Computed values

Q: What does DFT-r2SCAN give for CoHf2(332) [#140]?
A: The γ_surf is 2.2 J/m2.

Q: What does r2SCAN+rVV10 give for BiHgAs(11-20) [#156]?
A: The γ_surf is 0.5 J/m2.

Q: What does DFT-r2SCAN give for BaLiP(10-12) [#194]?
A: The γ_surf is 0.6 J/m2.

Q: What does r2SCAN+rVV10 give for Bi2AgAc(110) [#129]?
A: The γ_surf is 0.8 J/m2.

Task: estimate the r2SCAN+rVV10 result for the (112) surface of Ba5Bi2O2 [P4/mmm].
Answer: γ_surf 0.6 J/m2

Task: estimate the DFT-r2SCAN result for PrLiSb(112) [#129].
Answer: γ_surf 0.8 J/m2

Task: estimate the DFT-PBEsol result for Zn2Ti3N(211) [#213].
Answer: γ_surf 2.2 J/m2

Task: estimate the r2SCAN+rVV10 result for the (021) surface of Ba2CdAs2 [Cmc21] (remark: may be polar).
Answer: γ_surf 0.7 J/m2

Q: What does r2SCAN+rVV10 give for CNS2F5(11-1) [#2]?
A: The γ_surf is 0.1 J/m2.

Task: estimate the DFT-r2SCAN result for BiSnLa(131) [#63].
Answer: γ_surf 0.7 J/m2

Task: estimate the DFT-PBEsol result for GaZnGdGe2(10-11) [#156].
Answer: γ_surf 0.7 J/m2

Q: What does DFT-r2SCAN give for omega-zirconium(11-20) [#191]?
A: The γ_surf is 1.9 J/m2.
In the lab, Zr (α (hcp), P63/mmc) shows a mean surface energy of 1.9 J/m².

Q: What does r2SCAN+rVV10 give for ordered Mg0.5Cd0.5Se(001) [#115]?
A: The γ_surf is 0.6 J/m2.

Q: What does r2SCAN+rVV10 give for the (20-1) surface of As2Cl [C2/m]?
A: The γ_surf is 0.1 J/m2.

Q: What does DFT-r2SCAN give for Al2Co3Fe(11-20) [#164]?
A: The γ_surf is 2.4 J/m2.

Task: estimate the DFT-r2SCAN result for CuLa4LiO8(131) [#65] (a different cut).
Answer: γ_surf 1.1 J/m2